Calculations on a vanadium dopant on a calcium site in trigonal CaAs₂O₆ in P3̄1m, #162 with r2SCAN with HSE06 band edges (remark: further charges may be stable) yield a zero phonon line (hole capture at charge 0) of 3.12 eV, a relaxation energy (hole capture at charge 0) of 0.82 eV, a mean phonon energy (hole capture at charge 0) of 71 meV, a lower bound on the Huang Rhys factor (hole capture at charge 0) of 11.6, a classical barrier to nonradiative capture (hole capture at charge 0) of 1.61 eV and an emission peak if radiative (hole capture at charge 0) of 2.30 eV.
Calculations on the (10-17) surface of BiSiTe3 in R-3 (ending in Te over Te (out of SiTe), Si (out of SiTe), BiTe and Te, from the bulk band edges) with HSE06 yield an ionization potential of 5.2 eV.
Calculations on the (110) surface of Ca3Zr2O7 in Cmcm (ending in Ca over ZrO4, from the bulk band edges) with r²SCAN yield an electron affinity of 0.6 eV.
With r²SCAN, we obtain for the triclinic Bi₄O₇(110) surface in P1̄, #2 (top layer Bi, then O, from the bulk band edges) an electron affinity of 3.6 eV.